Q: What does RPBE on rescaled r²SCAN geometries give for the Cu-F pair (Cu on Al's site and F off-centre on a vacant Al site) in Al [Fm-3m] (108-site supercell, 3.34 Å apart, on lattice sites 2.82 Å apart, sharing 1 host neighbour, F beside 3 Al) (remark: the same calculation in r2SCAN missed its lab check on indium's pairs in Cu and Ag; may include binding to the vacancy beside F; may not be converged with the k-mesh)?
A: The binding energy (positive if they attract) is 0.027 eV.

Q: What does r²SCAN on r²SCAN+rVV10 geometries give for intact adsorbed Si2H6 on hydroxylated monoclinic ZrO$_{2}$($\bar{1}$11) surface (4.5 bridging OH/nm²) (coverage 0.75 × 10¹⁴ cm⁻²) (remark: a bond of the surface opens)?
A: The shift of the vacuum level by the adsorbate (relative to the adsorbate-free surface) is 0.55 eV.

Q: What does RPBE//rev-vdW-DF2 give for the reaction Rh(acac)(cod)* → Rh(cyclo[CH2CH2CHCHCH2CHCHCH])(acac)* + H* on Rh(211) precovered with 7.9 NH per nm² (1.78 nm² cell, acac: acetylacetonate, cod: 1,5-cyclooctadiene) (remark: the surface itself rearranges; any barrier to entering the layer is left out)?
A: The energy of the transition state relative to the gas-phase reactant is 2.15 eV.

Q: What does DD-PBE0 on HSE06 geometries give for a complex of C at the B position and a missing B atom (CB–VB) in BN [F$\bar{4}$3m, no. 216] (charge +1, spin 3/2, about Cs symmetry, nucleus: B with 4 N at 1.52 to 1.59 Å, 4.08 Å from the atom with the most spin, mean of 2 alike)?
A: The isotropic ¹¹B hyperfine coupling a is -6.44 MHz, the axial ¹¹B hyperfine coupling b (A∥ = a + 2b) is 1.06 MHz and the net spin on the atom (in its Voronoi cell) is -0.006 electrons.